Simulation summary

Calculations on a Zn atom (bonded to 5 O; to 4 O without the defect; 1.92 Å from the defect) at an O vacancy (charge +2; the missing O was bonded to 2 In, 1 Ga and 1 Zn; nearest metals Zn at 1.9 Å, Ga at 2.0 Å, In at 2.4 Å, In at 2.6 Å and Ga at 3.3 Å) in a-In–Ga–Zn–O with cation ratio In:Ga:Zn = 2:1:2 with LAK on r²SCAN geometries (remark: such values missed their lab check; a learned potential made the glass) yield a ⁶⁷Zn quadrupolar coupling constant C_Q of -4.2 MHz.

With r²SCAN+rVV10, we obtain for Hf0.5Zr0.5O2 (Pca2₁) doped with Ce at 6.25% of the cation sublattice (film orientation (001), biaxial strain -2%, one Hf15Zr15Ce2O64 SQS, switching path: uniform, polar ↔ spacer layer swap) (remark: not checked against measurements) a polarization switching barrier of 52.1 meV per formula unit, an energy of the polarization-reversed state with respect to the starting state, for a fixed dopant arrangement of -0.6 meV per formula unit and a half of the polarisation reversal 2P_s along the c-axis of 57.4 μC/cm².

Calculations on SiH2(NEt2)2 adsorbed on bare Cu(111) (coverage 0.67 per nm², intact) with rev-vdW-DF2 (remark: the same calculation in r2SCAN+rVV10 missed its lab check) yield an adsorption energy (negative if bound) of -1.30 eV.

With HSE06 on r²SCAN geometries, we obtain for an In atom (bonded to 5 O at 2.08 to 2.20 Å) in a-In–Ga–Zn–O with cation ratio In:Ga:Zn = 1:3:2 (defect-free quenched configuration #5) (remark: such values missed their lab check, which had only other elements; a learned potential made the glass) a C_Q(¹¹⁵In) of -131 MHz.